Simulation summary

In4P3As in Pmm2, neutral In vacancy (next to 2 As and 2 P), 32-atom cell, from the pure elements | SevenNet-0 (machine-learned potential) | defect formation enthalpy ΔHf: 1.98 eV